{"compound": "CsCdAuTe2", "space_group": "Cmme", "method": "hybrid DFT (HSE06)", "calculated smallest direct gap [eV]": 2.73}
{"compound": "Ca(BH4)2 (calcium borohydride)", "space_group": "P3_121", "system": "compare: structure", "method": "DFT (LDA)", "V_0 (LDA) [A^3/atom]": 8.85, "E_form calculated within the LDA [eV/atom]": -0.419}
{"compound": "BiCs3Te3", "space_group": "Cmc2_1", "method": "DFT-PBE", "atomic volume [A^3/atom]": 57.5}
{"compound": "AuAlS2", "space_group": "R-3m", "method": "DFT (r2SCAN)", "formation energy [eV/atom]": -0.86}
{"compound": "MnSiF6 (manganese hexafluorosilicate)", "space_group": "R-3", "method": "r2SCAN+U", "remark": "the magnetic order is undecided", "maximum magnetic moment on an individual atom [μ_B]": 4.30, "saturation magnetisation μ_0M_s [T]": 0.00, "energy change from FM to the most stable non-FM ordering [meV per magnetic atom]": 0.0}
{"compound": "NbNI", "space_group": "Pmmn", "method": "r2SCAN+rVV10", "net magnetic moment μ [Bohr magnetons per atom]": 0.00}
{"compound": "ZnAuNi6N2", "space_group": "Fm-3m", "method": "DFT (r2SCAN)", "formation energy [eV/atom]": -0.10}
{"compound": "ZnSrSbH", "space_group": "P4/nmm", "method": "DFT (r2SCAN)", "net magnetic moment μ [Bohr magnetons per atom]": 0.00}
{"compound": "AgMn2GaSe4", "space_group": "Pmn21", "method": "r2SCAN+rVV10", "atomic volume [A^3/atom]": 24.6}
{"compound": "InCo2Nb2", "space_group": "P4/mbm", "method": "DFT (r2SCAN)", "maximum magnetic moment on an individual atom [μ_B]": 1.14, "saturation magnetisation μ_0M_s [T]": 0.00, "spin polarization ratio at the Fermi energy (absolute value) [%]": 0.0, "energy change from FM to the most stable non-FM ordering [meV per magnetic atom]": -65}
{"compound": "MnRb2Se2", "space_group": "Ibam", "method": "hybrid DFT (HSE06)", "calculated smallest direct gap [eV]": 3.29}
{"compound": "antiperovskite PdCo3N", "method": "DFT (r2SCAN)", "formation energy [eV/atom]": -0.02}
{"compound": "Lu2PbSrO6", "space_group": "R3", "method": "DFT (r2SCAN)", "density [g/cm³]": 8.52}
{"compound": "Na2RuNbO6", "space_group": "P21/c", "method": "r2SCAN+rVV10", "maximum magnetic moment on an individual atom [μ_B]": 1.34, "saturation magnetisation μ_0M_s [T]": 0.00, "energy change from FM to the most stable non-FM ordering [meV per magnetic atom]": -186}
{"compound": "Mo2AcLaN6", "space_group": "R3", "method": "r2SCAN+D4", "calculated band gap E_g [eV]": 1.41}
{"compound": "NaC6", "space_group": "P6_3/mmc", "method": "r2SCAN+rVV10", "formation energy [eV/atom]": 0.02}
{"compound": "OsBiO4", "space_group": "C2/c", "method": "r2SCAN+rVV10", "calculated band gap E_g [eV]": 0.41}
{"compound": "CuBaSi2P3", "space_group": "P2_1/m", "method": "DFT (r2SCAN)", "first-step O2 uptake by mass [%]": 1.8}
{"compound": "double perovskite barium manganese tungstate", "space_group": "Fm-3m", "method": "r2SCAN+U", "density [g/cm³]": 7.28, "E_hull (compound itself excluded from the hull) [meV per atom]": -59}
{"compound": "MnMgGe2O6", "space_group": "C2/c", "method": "r2SCAN+U", "maximum magnetic moment on an individual atom [μ_B]": 4.21, "saturation magnetisation μ_0M_s [T]": 0.00, "energy change from FM to the most stable non-FM ordering [meV per magnetic atom]": -15}
{"compound": "PbSeO4 (lead selenate)", "space_group": "I4_1/a", "method": "DFT (r2SCAN)", "density [g/cm³]": 6.75, "E_hull (compound itself excluded from the hull) [meV per atom]": 11, "E_coh [eV/atom]": 3.82, "expt.": "PbSeO4 (P21/c): density 6.37 g/cm³ (293 K)"}
{"compound": "Os2SrO7", "space_group": "I4/mmm", "method": "DFT (r2SCAN)", "formation energy [eV/atom]": -1.43}
{"compound": "GaFeRh2", "space_group": "Fm-3m", "method": "DFT-PBE", "maximum magnetic moment on an individual atom [μ_B]": 3.20, "saturation magnetisation μ_0M_s [T]": 0.90, "spin polarization ratio at the Fermi energy (absolute value) [%]": 86, "energy change from FM to the most stable non-FM ordering [meV per magnetic atom]": 19}
{"compound": "Ba2BiUO6", "space_group": "R-3", "method": "hybrid DFT (HSE06)", "calculated band gap E_g [eV]": 3.75}